ordered In₀.₅Ga₀.₅Te, two-dimensional structure | DFT (LDA) (remark: doubtful) | ionization potential: 5.49 eV
AgCuCl₂ [P4̄m2] | DFT-HSE06 | calculated band gap: 2.35 eV